{"compound": "Rh₄InSb₃", "space_group": "Pm", "method": "r2SCAN", "R at λ = 450 nm [%]": 47, "R at λ = 550 nm [%]": 51, "R at λ = 633 nm [%]": 54, "R at λ = 650 nm [%]": 54}
{"compound": "Zr₆CoPd", "space_group": "I4/mmm", "method": "r2SCAN", "R at λ = 450 nm [%]": 55, "R at λ = 550 nm [%]": 59, "R at λ = 633 nm [%]": 64, "R at λ = 650 nm [%]": 64}
{"compound": "CaIrZn₁₁", "space_group": "C2/m", "method": "r2SCAN", "R at λ = 450 nm [%]": 59, "R at λ = 550 nm [%]": 63, "R at λ = 633 nm [%]": 67, "R at λ = 650 nm [%]": 69}
{"compound": "NbRh", "space_group": "P4/mmm", "method": "r2SCAN", "R at λ = 450 nm [%]": 62, "R at λ = 550 nm [%]": 65, "R at λ = 633 nm [%]": 61, "R at λ = 650 nm [%]": 60}
{"compound": "AgBiSn2Se4", "space_group": "P2/m", "method": "r2SCAN+rVV10", "R at λ = 450 nm [%]": 54, "R at λ = 550 nm [%]": 57, "R at λ = 633 nm [%]": 60, "R at λ = 650 nm [%]": 61}
{"compound": "Rb₄AcPa₃O₁₂", "space_group": "Im3̄m", "method": "r2SCAN", "R at λ = 450 nm [%]": 7, "R at λ = 550 nm [%]": 4, "R at λ = 633 nm [%]": 3, "R at λ = 650 nm [%]": 4}
{"compound": "MgAu₂Ga₂", "space_group": "P6₃/mmc", "method": "r2SCAN", "R at λ = 450 nm [%]": 65, "R at λ = 550 nm [%]": 69, "R at λ = 633 nm [%]": 74, "R at λ = 650 nm [%]": 74}
{"compound": "CuInSe₂", "space_group": "P3m1", "method": "r2SCAN+rVV10", "R at λ = 450 nm [%]": 31, "R at λ = 550 nm [%]": 33, "R at λ = 633 nm [%]": 31, "R at λ = 650 nm [%]": 30}
{"compound": "La₃Ni₄P₄O₂", "space_group": "I4/mmm", "method": "r2SCAN", "R at λ = 450 nm [%]": 32, "R at λ = 550 nm [%]": 30, "R at λ = 633 nm [%]": 40, "R at λ = 650 nm [%]": 43}
{"compound": "LaAu₅Ga₃", "space_group": "Cmcm", "method": "r2SCAN", "R at λ = 450 nm [%]": 55, "R at λ = 550 nm [%]": 58, "R at λ = 633 nm [%]": 63, "R at λ = 650 nm [%]": 64}
{"compound": "HfNbMoIr", "space_group": "F4̄3m", "method": "r2SCAN", "R at λ = 450 nm [%]": 64, "R at λ = 550 nm [%]": 57, "R at λ = 633 nm [%]": 56, "R at λ = 650 nm [%]": 57}
{"compound": "BaCaRh2In4", "space_group": "Amm2", "method": "r2SCAN", "R at λ = 450 nm [%]": 46, "R at λ = 550 nm [%]": 48, "R at λ = 633 nm [%]": 52, "R at λ = 650 nm [%]": 54}
{"compound": "Hf3Fe2Pd", "space_group": "P4/mmm", "method": "r2SCAN", "R at λ = 450 nm [%]": 48, "R at λ = 550 nm [%]": 48, "R at λ = 633 nm [%]": 47, "R at λ = 650 nm [%]": 47}
{"compound": "Au3Bi2Sb2", "space_group": "C2/m", "method": "r2SCAN+rVV10", "R at λ = 450 nm [%]": 64, "R at λ = 550 nm [%]": 67, "R at λ = 633 nm [%]": 68, "R at λ = 650 nm [%]": 69}
{"compound": "Ca₃Pd₂Sn₄", "space_group": "C2/m", "method": "r2SCAN", "R at λ = 450 nm [%]": 50, "R at λ = 550 nm [%]": 46, "R at λ = 633 nm [%]": 47, "R at λ = 650 nm [%]": 48}
{"compound": "MgZrMn₄", "space_group": "F4̄3m", "method": "r2SCAN", "R at λ = 450 nm [%]": 53, "R at λ = 550 nm [%]": 56, "R at λ = 633 nm [%]": 62, "R at λ = 650 nm [%]": 62}
{"compound": "UOs₃", "space_group": "Pm3̄m", "method": "r2SCAN", "R at λ = 450 nm [%]": 62, "R at λ = 550 nm [%]": 59, "R at λ = 633 nm [%]": 59, "R at λ = 650 nm [%]": 59}
{"compound": "ordered Hf₁.₅Ti₀.₅SnC", "space_group": "P3m1", "method": "r2SCAN", "R at λ = 450 nm [%]": 50, "R at λ = 550 nm [%]": 47, "R at λ = 633 nm [%]": 47, "R at λ = 650 nm [%]": 47}
{"compound": "Y₂Pd₂Sn", "space_group": "Cmmm", "method": "r2SCAN", "R at λ = 450 nm [%]": 48, "R at λ = 550 nm [%]": 47, "R at λ = 633 nm [%]": 50, "R at λ = 650 nm [%]": 50}
{"compound": "CaRh₂Ge₂", "space_group": "P4/nmm", "method": "r2SCAN", "R at λ = 450 nm [%]": 49, "R at λ = 550 nm [%]": 54, "R at λ = 633 nm [%]": 66, "R at λ = 650 nm [%]": 67}
{"compound": "Sr₂ScIr₄Ge₃", "space_group": "P4̄m2", "method": "r2SCAN", "R at λ = 450 nm [%]": 45, "R at λ = 550 nm [%]": 42, "R at λ = 633 nm [%]": 46, "R at λ = 650 nm [%]": 46}
{"compound": "FeAu", "space_group": "P4/mmm", "method": "r2SCAN", "R at λ = 450 nm [%]": 46, "R at λ = 550 nm [%]": 54, "R at λ = 633 nm [%]": 68, "R at λ = 650 nm [%]": 69}
{"compound": "YNbB₄", "space_group": "P6/mmm", "method": "r2SCAN", "R at λ = 450 nm [%]": 49, "R at λ = 550 nm [%]": 51, "R at λ = 633 nm [%]": 54, "R at λ = 650 nm [%]": 54}
{"compound": "Ho₄PdGa₁₂", "space_group": "Im3̄m", "method": "r2SCAN", "R at λ = 450 nm [%]": 65, "R at λ = 550 nm [%]": 61, "R at λ = 633 nm [%]": 62, "R at λ = 650 nm [%]": 62}